Crystal; Case; Functional; Remark; Mean NN distance dNN of Sb [Å]; Minimum nearest-neighbor bond length d_min of Sb [Å]; Largest first-shell Sb–neighbor separation [Å]; Displacement of the Sb atom from its ideal lattice site [Å]; Average nearest-neighbor distance of the replaced atom in the undoped crystal [Å]; Average linear lattice strain if the cell were allowed to relax [%]
rhombohedral (R3m) InGaZnO₄ in which 4% of the Zn is replaced by Sb ([Sb] = 4.9×10²⁰ cm⁻³); crystal with Ga and Zn in separate layers, periodic array of neutral dopants, at the undoped r2SCAN lattice, site symmetry m; DFT-r2SCAN; not checked against measurements; 2.130; 2.062; 2.166; 0.25; 1.987; 0.232